Calculated properties

Compound & Space group & Case & Functional & Work function [eV] \\
\hline
ZrNi4Zn & F-43m & (111) surface, ending in Zn over Ni & DFT-r2SCAN & 4.73 \\